LiCrCoIO₆ (R3); vdW-DF-cx (remark: doubtful: it includes the strain energy of another functional's geometry); ΔE_mix vs. R3 LiCo₂IO₆ and R3 LiCr₂IO₆ 9.111 meV per atom